First-principles data

Formula & Space group & System & Theory & Remark & Result \\
\hline
Ge & #227 & N interstitial at the 90° Shockley partial dislocation, Burgers vector 1/6⟨112⟩, line along ⟨110⟩, glide plane (111), core structure: glide set, with the double-period reconstruction, one defect per 16.1 Å of line & HSE06 on r2SCAN geometries & the same calculation in r2SCAN missed its lab check in Si; the core shifts or is rebuilt, so it depends on the defects' spacing; an electronic state is unsure & binding energy to the dislocation (positive = attractive) at a Fermi level 0.04 eV above the VBM 1.42 eV; binding energy to the dislocation (positive = attractive) at a Fermi level 0.61 eV above the VBM 1.99 eV \\
NH$_{2}$/NH-terminated β-Si$_{3}$N$_{4}$(0001) (6.0 NH$_{2}$ nm⁻², 6.0 NH nm⁻²) & - & band of the C-H stretch of CH bonded to two C and Ru (the higher in wavenumber of 2 such; 2 modes per cell) at the reacting site after the step Ru(chd)(CO)3 → Ru(chd)(CO)2* + CO (chd = 1,3-cyclohexadiene), cell area 1.5 nm² & r2SCAN+rVV10 & such values missed their lab check in r2SCAN+rVV10; the product may have lower forms & mean harmonic wavenumber weighted by IR intensity 3170 cm^-1; anharmonic wavenumber estimated from a Morse potential 3041 cm^-1; harmonic frequency of the deuterated isotopologue (D replacing H) 2349 cm^-1 \\
polar o-HfO$_{2}$ with 6.25% of the cations replaced by Gd and 1.56% of the O sites left vacant as compensation & - & (001)-oriented film at +3% biaxial strain, single Hf$_{30}$Gd$_{2}$O$_{63}$ special quasirandom structure, lowest unconstrained polarization-switching path found for 32 formula units & HSE06 on r2SCAN+rVV10 geometries & 4f levels left out & calculated E$_{g}$ (at the transition state) 4.96 eV \\
H elimination from adsorbed SiH$_{2}$Cl$_{2}$ to adsorbed SiHCl$_{2}$ on Si-terminated RhSi(011) (MnP-type, lattice axes b < a < c) carrying 8.8 Cl/nm² & - & surface cell area 1.58 nm² & RPBE//rev-vdW-DF2 & not checked against measurements; the layer rearranges into a higher form than its reference, and a lower one may exist; an adsorbed state may be short-lived & Δ$_{r}$E for separately adsorbed species 1.02 eV \\
non-crystalline In–Ga–Zn oxide with [In]:[Ga]:[Zn] = 1:4:1 & - & O atom (bonded to 1 In, 1 Ga and 1 Zn; 3.20 Å from the defect) at an O vacancy (charge +2; the missing O was bonded to 2 Ga and 1 Zn; nearest metals Zn at 2.0 Å, Ga at 2.3 Å, Ga at 2.6 Å, In at 3.0 Å and Ga at 3.7 Å) & r²SCAN & such values missed their lab check; a learned potential made the glass; includes a lasting rearrangement of the glass & nuclear quadrupole coupling constant C_Q of ¹⁷O 5.59 MHz; electric-field-gradient (EFG) asymmetry η 0.75 \\
individual Pd atom on the (100) surface of Ag & - & - & r2SCAN+rVV10 & - & shortest distance to an Ag atom at the transition state of the lowest-barrier hop 2.56 Å; Δz from the clean surface's topmost atom, at the saddle point of the hop with the lowest activation energy 1.89 Å; Bader charge at the transition state for the most favourable hop -0.17 e; magnitude of the adatom's Hirshfeld magnetic moment (spin only) at the easiest hop's transition state 0.00 Bohr magnetons \\
N3≡Ga• + NH$_{2}$ near the polar-face SiO$_{2}$/GaN interface & - & SiO$_{2}$/GaN interface 1, gallium-polar (0001) orientation of the GaN, 0.7 Å into the GaN & HISS & one site in one model; the site was built around H, so may be tight; a lower structure may be missing; the passivant also bonds to other atoms; its depth differs with its charge; not checked against measurements & ΔE$_{rxn}$ for passivation against N$_{2}$ and H$_{2}$ molecules at a mid-gap E$_{F}$ of GaN (negative exothermic) -1.39 eV; ΔE$_{pass}$ for NH$_{3}$ → 1/2 H$_{2}$ passivation (exothermic < 0), E$_{F}$ at midgap of GaN -0.16 eV \\
TaTiN$_{2}$ & #141 & oxygen trapped by the tantalum vacancy, O next to 1 Ti and 2 Ta and 3 N, one Ti atom moved from its own site to a site of Ta, including the vacancy's formation, O taken from H2O with release of H2, removed Ta referred to the pure element & PBEsol on rescaled r2SCAN geometries & not checked against measurements; the real crystal is probably full of vacancies, unlike this ideal one & energy of solution ΔE$_{sol}$ (ZPE not included) 3.38 eV; ZPE-corrected solution energy (ZPE from r2SCAN) 3.19 eV \\
hydroxylated β-Ga2O3(010), with 5.8 terminal OH and 5.8 bridging OH per nm² & - & Zn atom (bonded to 4 O of the surface) of the adsorbed product of the step O-H* + O-ZnEt* → (O)2Zn* + C2H6 (earlier: ZnEt2 binds at O-H and loses Et as C2H6), coverage 0.73 per nm² & HSE06 ΔSCF on r2SCAN+rVV10 geometries & not checked against measurements; the product may have lower forms & Zn 2p3/2 core-level shift vs. Zn bonded to 2 C in gas-phase diethylzinc -1.21 eV \\
Al-on-Si substitution near the Si$_{3}$N$_{4}$/polar Al$_{0.25}$Ga$_{0.75}$N interfaces & - & interface 1, a-Si$_{3}$N$_{4}$ on the metal face of Al$_{0.25}$Ga$_{0.75}$N(0001), 1.7 Å into the Si$_{3}$N$_{4}$, site coordinated by 4 N & r²SCAN & one site in one model; involves a charge at which the stack's own anions bond to each other; the same calculation in HSE06 missed its lab check & effective electron correlation energy, U_eff, of the defect in charge state 0 0.80 eV \\
bixbyite In2O3 & Ia-3 & Mo on In's site next to a vacancy of In, charge +1, spin 1/2, on the In site with 6 O at a mean 2.18 Å and the In site with 6 O at a mean 2.19 Å, about C1 symmetry, nucleus: In with 6 O at 2.11 to 2.27 Å, 2.22 Å from the atom with the most spin & HSE & this charge is never the stable one & site spin magnetisation (Voronoi-cell integration) -0.006 electrons; l = 0 projected spin population in the atom's PAW sphere -0.003 electrons; spin-up minus spin-down p occupation in the atom's PAW sphere -0.006 electrons; d-orbital spin population in the atom's PAW sphere -0.001 electrons \\
CuAu-I ordered In$_{0.5}$Ga$_{0.5}$As & - & Ta replacing Ga, In and Ga in alternate (001) planes (the real alloy is mostly random), charge +2, atom: As with 1 Ta at 2.47 Å, 1 Ga at 2.56 Å and 2 In at 2.70 Å, 2.5 Å from the defect & r²SCAN & - & ground-state partial charge on arsenic from Bader analysis -0.84 e; As Bader charge variation ΔQ with respect to the perfect lattice -0.15 e \\